DFT results

Crystal, Space group, Case, Method, Remark, Distance between the V-N neighbours that the load stretches most (at 38.5% shear strain) [Å], Distance between the V-N neighbours that the load stretches most (at 42% shear strain) [Å], Distance between the V-N neighbours that the load stretches most (at 45.5% shear strain) [Å], Distance between the V-N neighbours that the load stretches most (at 49% shear strain) [Å], Distance between the V-N neighbours that the load stretches most (at 52.5% shear strain) [Å], Distance between the V-N neighbours that the load stretches most (at 56% shear strain) [Å]
NV, Fm-3m, "sheared along [11-2] on (111), cell otherwise free to relax", r2SCAN, "in r2SCAN the structure is unstable, or nearly so, even before it's strained", 2.312, 2.349, 2.389, 2.429, 2.471, 2.515